Calculated properties

Task: estimate the DFT-PBEsol result for neutral Vac_Hf (site 2 of 2) in Hf3ZrO8 (Pmm2, orthorhombic) (24-atom cell) (remark: doubtful).
Answer: net spin moment of the cell 1.969 μB

Task: estimate the RPBE result for a (010)-oriented surface of baddeleyite-type hafnium oxide (10.3 Å film).
Answer: ionization energy 3.43 eV

Q: What does hybrid DFT (HSE06) give for a (001)-oriented surface of rock-salt strontium oxide (Fm-3m, cubic) (7.8 Å film)?
A: The electron affinity is 1.19 eV.
When SrO (Fm-3m) is measured, the electron affinity is 1 eV.

Q: What does DFT-PBE give for a (100)-oriented surface of BaYAs (I4/mmm, tetragonal) (6.7 Å film)?
A: The density of states within about 0.2 eV of the Fermi level is 1.117 states/eV per atom.